formula & system & method & remark & energy of the heaped or upright form less the flat-lying form [eV] \\
\hline
Mn_4 adsorbed on pristine β-Mo2N(001) & unreacted with the surface & RPBE & the same calculation in r2SCAN+rVV10 missed its lab check; its magnetic state differs between methods & 0.93 \\
supported Ag_2 cluster on bare RuAl(110) & unreacted with the surface & RPBE & the same calculation in r2SCAN+rVV10 missed its lab check & 1.30 \\
Nb_6 on bare Si(100)-p(2×2) with tilted (buckled) dimers & unreacted with the surface & rev-vdW-DF2 & the same calculation in r2SCAN+rVV10 missed its lab check; an atom lies within the surface; rests on an intact structure that is metastable against reacting with the surface; the flat form isn't level & 0.24 \\
m-ZrO2(-111)-supported W_5 cluster (bare support) & unreacted with the surface & r2SCAN+rVV10 & this method missed its lab check; rests on an intact structure that is metastable against reacting with the surface & -1.11 \\